Computed values

| formula | system | method | remark | Sc–O nearest-neighbour bond length for charge +2 [Å] | Sc displacement from the ideal lattice site, charge state +2 [Å] | Sc–O nearest-neighbour bond length for charge +1 [Å] | Sc displacement from the ideal lattice site, charge state +1 [Å] | Sc–O nearest-neighbour bond length for charge 0 [Å] | Sc displacement from the ideal lattice site, charge state 0 [Å] |
|---|---|---|---|---|---|---|---|---|---|
| YAG (Al₅Y₃O₁₂) | scandium on the aluminum site (ScAl), on the 16a site with 6 O neighbours at a mean 1.92 Å | DD-RSH-CAM | this charge state isn't settled | 1.95 | 0.27 | 2.07 | 0.02 | 2.06 | 0.00 |